Computed values

Compound & Space group & Method & Remark & Result \\
\hline
tetragonal Pd6 Sn1 Y1 & P4/mmm, #123 & DFT-r2SCAN & - & volume 17 Å³/atom \\
rhombohedral Ru3 Y2 Zn1 & R-3m, #166 & DFT-r2SCAN & metallic, and in good metals electrons carry most of the heat & bulk over shear modulus 3.32; longitudinal sound speed 4.86 km/s; transverse sound speed 2.25 km/s; mean sound speed 2.54 km/s; Debye temperature 289 K; minimum lattice thermal conductivity 0.76 W/(m K) \\
tetragonal Al2 Ti2 Zr1 & P4/mbm, #127 & DFT-r2SCAN & - & net magnetic moment 0.0 μB/atom \\
tetragonal Cu2 Te2 Tl1 & I4/mmm, #139 & DFT-r2SCAN & - & states at the Fermi level 0.33 per eV per atom \\
Y2AgSb4 & P-4m2 & r²SCAN+rVV10 & - & interband ε2 (3 eV) 15; interband ε2 (5 eV) 7.8 \\
monoclinic C1 F3 La6 N2 & C2/m, #12 & DFT-r2SCAN & - & volume 19 Å³/atom \\
Cu5Ge2S7 & C2 & DFT-r2SCAN & - & resistivity times mean free path along worst axis 52.3 ×10⁻¹⁶ Ω m² \\
Ba2Sr4Pd & P2/m & DFT-r2SCAN & - & mean Bader basin volume (Ba) 69.1 Å³; mean Bader basin volume (Sr) 43.1 Å³; mean Bader basin volume (Pd) 54.0 Å³ \\